Simulation summary

r²SCAN-L gives Cu2BaSb2 in P4/nmm, tetragonal a computed band gap of 0.00 eV.